Simulation summary

hydroxylated α-Al2O3(0001), with 15.3 bridging OH per nm², band of the bend of OH bonded to two Al (the 3rd highest in wavenumber of 4 such; one mode per cell) at the reacting site after the step O-H* + MoF6 → O-MoF5* + HF, 1.4 nm² cell by rev-vdW-DF2 (remark: not checked against measurements; the product may have lower forms) → IIR per cell (E ⊥ surface) 5.9 km/mol